r2SCAN+rVV10 gives Sr3Ga2As4 (C2/c, #15) a m_h* (10° from c*) of 0.17 mₑ, a hole effective mass m_h* at 10° from [100] of 0.68 mₑ and a hole effective mass along the b axis of 0.71 mₑ.
r2SCAN+U predicts that CuNi2TeO6 (P1) has a m*_h (19° off [1−10]) of 2.9 mₑ, a hole effective mass m_h* at 18° from [100] of 6.9 mₑ and a m_h* (15° from c*) of 9.4 mₑ.
r2SCAN+rVV10 predicts that cuprous aluminum chloride (CuAlCl4) (Pna21, #33) has a hole mass along the a-axis of 20 mₑ, a hole effective mass along the b axis of 21 mₑ and a hole mass parallel to the c-axis of 25 mₑ.
r2SCAN+rVV10 predicts that In2SeS (R3m) has a hole eff. mass (ab plane) of 1.9 mₑ and a hole mass parallel to the c-axis of 0.13 mₑ.
DFT (r2SCAN) gives Li2ZnH4 (Pnma, #62) a hole effective mass along the b axis of 1.4 mₑ, a hole mass along the a-axis of 1.4 mₑ and a hole mass parallel to the c-axis of 1.5 mₑ.
DFT (r2SCAN) gives ThCu2P2 (P-3m1, #164) a hole eff. mass (ab plane) of 0.32 mₑ and a hole mass parallel to the c-axis of 0.76 mₑ.
r2SCAN+rVV10 gives K4(Se2)(SeH)2 (C2/m, #12) a hole effective mass along the b axis of 0.85 mₑ, a hole effective mass m_h* at 2° from [100] of 2.8 mₑ and a m_h* (2° from c*) of 19 mₑ.
r2SCAN+rVV10 gives TlPbDyCl6 (P-31c) a hole eff. mass (ab plane) of 1.1 mₑ and a hole mass parallel to the c-axis of 2.3 mₑ.
r2SCAN+rVV10 predicts that Os2NBr8 (P-1, #2) has a m*_h (17° off [1−10]) of 1.3 mₑ, a m*_h (10° off [10−1]) of 2.7 mₑ and a m*_h (4° off [111]) of 9.0 mₑ.
r2SCAN+rVV10 gives Nb3SeCl7 (P3m1, #156) a hole eff. mass (ab plane) of 7.8 mₑ and a hole mass parallel to the c-axis of 9.7 mₑ.
r2SCAN+rVV10 gives KTl2PrI6 (R3) a hole eff. mass (ab plane) of 1.1 mₑ and a hole mass parallel to the c-axis of 2.2 mₑ.
DFT (r2SCAN) predicts that Tl4Cd3F10 (I4/mmm) has a hole eff. mass (ab plane) of 2.0 mₑ and a hole mass parallel to the c-axis of 13 mₑ.